First-principles data

1. α-Al2O3 in R-3c, Pd on Al's site, charge -2, spin 1/2, about C1 symmetry, nucleus: O with 3 Al at 1.80 to 1.92 Å and 1 Pd at 2.30 Å, 2.3 Å from the atom with the most spin: r2SCAN on HSE06 geometries (remark: in a test radical the isotropic part was over 25% off the all-electron value) ¹⁷O isotropic hyperfine coupling constant -53.6 MHz, anisotropic part b of the ¹⁷O hyperfine interaction (A∥ = a_iso + 2b) -11.3 MHz
2. amorphous Ga-Zn-O with Ga:Zn = 2:1, O atom (bonded to 2 Ga and 1 Zn; 2.69 Å from the defect) at an O vacancy holding two H (charge 0; as two H on metals; the missing O was bonded to 2 Ga and 2 Zn; nearest metals Ga at 2.2 Å, Ga at 2.4 Å, Zn at 2.5 Å, Zn at 2.6 Å and Ga at 3.6 Å): r²SCAN (remark: such values missed their lab check; a learned potential made the glass) ¹⁷O NMR quadrupolar coupling parameter C_Q 5.52 MHz, η (EFG) 0.25
3. monoclinic HfO2 in P21/c, S on O's site next to W on Hf's site, in its lowest form at each charge: r²SCAN (remark: not checked against measurements) charge-state +2 relaxation volume, Fermi level pinned to the valence band edge -1.8 Å³, relaxation volume for q = +2, EF at the CBM -0.1 Å³, change in formation energy per unit tensile biaxial strain in the (001) plane for charge state +2 with the Fermi level at the valence band maximum -144 meV/%, strain sensitivity of the charged-state formation energy at the VBM, q = +2, uniaxial tensile stress along [100], signed per unit tensile strain 78 meV/%
4. wurtzite AlN in P63mc, hexagonal, carbon incorporated on the nitrogen sublattice complexed with germanium incorporated on the aluminum sublattice (C_N–Ge_Al), charge +1, spin 1/2, about Cs symmetry, nucleus: Al with 3 N at 1.86 to 1.88 Å and 1 C at 2.10 Å, 2.1 Å from the atom with the most spin: HSE (remark: the isotropic part lacks core polarization) ²⁷Al principal hyperfine constant Aii (smallest in magnitude) -1.92 MHz, principal ²⁷Al hyperfine coupling of second-largest magnitude -2.38 MHz, largest-magnitude principal component of A(²⁷Al) 45.3 MHz